Calculated properties

## tetragonal Hf-Bi compound HfBi₂ in P4/nmm, #129
revTPSS results
N(E) within ~0.2 eV of E_F: 0.403 states/eV per atom